Computed values

* orthorhombic Cu2ZnSiS4 (copper zinc silicon sulfide) in Pmn21, at a pressure of 2.5 GPa: r²SCAN+D3(BJ)-ATM average ε∞ 6.737, long-wavelength index of refraction (isotropic average) 2.595
* rhombohedral Hf2GaN in R3m, at a pressure of 5 GPa: r²SCAN lattice constant a 3.161 angstrom, c 20.81 angstrom, calculated density 12.19 g cm⁻³, mean nearest-neighbour (NN) spacing 2.375 angstrom, shortest Hf–neighbor distance in the first coordination shell 2.207 angstrom, maximum first-shell bond length around hafnium 2.241 angstrom
* tetragonal SiAs (silicon arsenide) in I4mm, same cell size and shape as GeAs: GGA-PBEsol electrical resistivity at 300 K 9.3 μΩ-cm
* Zr4AlAsN2 in P-6m2: AM05 DOS within ~0.2 eV of EF 0.336 states/eV per atom